Calculated properties

| Compound | Symmetry | System | Theory | Heat of formation [eV per atom] | measured |
|---|---|---|---|---|---|
| CaIn2P2 | P-6m2 | - | HSE06+D3 | -0.66 | - |
| TiBi₅Si₅BO₂₁ | P1, triclinic | - | B3LYP | -2.29 | - |
| CoGeTeO₆ | P4₂nm, tetragonal | - | r2SCAN+U | -1.47 | - |
| delta-Al₃Ni₂ | - | - | r²SCAN | -0.64 | formation enthalpy -282.4 kJ/mol (hexagonal, 298 K) |
| Zr₁₃N₁₅ | P1̄, triclinic | - | r²SCAN | -1.88 | - |
| IrSmSe₃ | Pnma, orthorhombic | - | r²SCAN | -1.25 | - |
| kappa-gallium sesquioxide | Pna2₁, orthorhombic | - | r²SCAN | -2.07 | Ga2O3 (β, monoclinic, C2/m): formation enthalpy -1089.1 kJ/mol |
| Cs₄TiO₄ (cesium orthotitanate) | P4₂/nmc, tetragonal | - | r²SCAN | -2.18 | - |
| HfAs₂ (hafnium diarsenide) | Pnnm, orthorhombic | - | r²SCAN | -0.81 | - |
| Hf₂LaN₃ | P3̄m1, trigonal | - | r²SCAN | -1.85 | - |
| Re₂ThN₆ | C2/m, monoclinic | spin polarization neglected | r2SCAN+rVV10 | -0.46 | - |
| HfFeN₂ | P3m1, trigonal | - | r²SCAN | -1.06 | - |
| Al₂Nb₃C₂ | I4/mmm, tetragonal | - | r²SCAN | -0.40 | - |
| CoReB | Pnma, orthorhombic | - | r²SCAN | -0.22 | - |
| K₂Ti₂O₅ (potassium dititanate) | C2/m, monoclinic | - | r²SCAN | -2.91 | - |
| MoTa₄S₂ | I4/mmm, tetragonal | - | r2SCAN+rVV10 | -0.62 | - |